First-principles data

| crystal | space group | case | theory | isotope-pure κ_ph at room temperature, averaged over directions (BTE, r2SCAN) [W/mK] | four-phonon scattering rate of heat-carrying phonons normalized to their total rate at room temperature (Boltzmann equation, r2SCAN functional) [%] | κ-weighted median phonon MFP (r2SCAN, BTE, 300 K) [nm] |
|---|---|---|---|---|---|---|
| CHB | P4/nmm | temperature: 300 | r²SCAN+rVV10 | 156.37 | 11.7 | 84.3 |
| SnAs2 | Pbam | temperature: 300 | r²SCAN+rVV10 | 6.83 | 9.2 | 49.8 |
| La2Si7C5N4F2 | Cmc21 | temperature: 300 | r2SCAN | 10.68 | 5.1 | 16.5 |
| AgCuZn2Au2Si2Te8 | P-4 | temperature: 300 | r2SCAN | 0.59 | 22.8 | 30.1 |